{"compound": "hexagonal ZrAuCu", "space_group": "No. 187", "method": "DFT-r2SCAN", "basal-plane ρe-ph at room temperature [uOhm cm]": 35.98, "phonon contribution to the c-axis resistivity at room temperature [uOhm cm]": 25.12, "electron-phonon coupling parameter": 0.601, "conduction-electron mean free path at room temperature [nm]": 4.400}
{"compound": "Sc3C2", "space_group": "P-3m1", "method": "DFT-PBEsol", "remark": "doubtful", "basal-plane ρe-ph at room temperature [uOhm cm]": 53.98, "phonon contribution to the c-axis resistivity at room temperature [uOhm cm]": 564.0, "electron-phonon coupling parameter": 0.300, "conduction-electron mean free path at room temperature [nm]": 4.282}